Computed values

With optB88-vdW//r²SCAN+rVV10, we obtain for the reaction Mo(cht)(CO)3 → Mo(cht)(CO)2* + CO (Mo(cht)(CO)3 = tricarbonyl(cycloheptatriene)molybdenum) at a full inhibitor layer of bis(dimethylamino)dimethylsilane (bound by SiMe2(NMe2)2 + H* → SiC4H12N* + C2H7N; 2.1 per nm²), less one molecule per cell, on amorphous SiO$_2$ surface with an OH density of 4.1 nm⁻² (simulation cell cross-section 1.45 nm²) (remark: not checked against measurements; a lower path may exist; an unconfirmed saddle; one patch of a glass that a learned potential made; the reference layer relaxed to a lower form; the slab has a lower form) an apparent barrier (transition state vs. separated reactants) of 0.74 eV, a transition-state energy relative to the adsorbed state of 1.78 eV and a change in transition-state energy on inhibition, inhibited minus uninhibited, most favourable site on each surface of 0.33 eV.

With RPBE, we obtain for tantalum nitride [P$\bar{6}$m2, #187] (WC structure, strained along the (10$\bar{1}$0) normal, in-plane lattice vectors fixed) a σ$_{true}$ at 1.2% tensile strain of 7.00 GPa, a σ$_{true}$ at 3% tensile strain of 16.7 GPa, a σ$_{true}$ at 6% tensile strain of 30.8 GPa, a σ$_{true}$ at 9% tensile strain of 41.8 GPa, a σ$_{true}$ at 12% tensile strain of 49.8 GPa and a σ$_{true}$ at 15% tensile strain of 54.9 GPa.

With transition-state theory on RPBE//r²SCAN+rVV10, we obtain for the reaction Zn (adatom) + Ga (top layer) → Zn (top layer) + Ga (adatom) (an adatom's exchange into the top layer) on clean (11$\bar{2}$0)-oriented GaN surface (periodic surface cell, 1.14 nm²) (remark: not checked against measurements) a log10 of the rate coefficient for crossing the barrier, in s⁻¹, at 700 °C of 4.3, a log10 of the rate coefficient for crossing the barrier, in s⁻¹, at 900 °C of 5.8 and a log10 of the rate coefficient for crossing the barrier, in s⁻¹, at 1100 °C of 6.9.

Calculations on C2H2 adsorbed on Si(100)-(2×1), with one Cl on each dimer atom (coverage 0.85 per nm², intact) with r²SCAN+rVV10 (remark: at best metastable, as a reacted form is lower in r2SCAN+rVV10; some Bader basins are ill defined) yield a net Bader charge of the adsorbate of 0.01 e.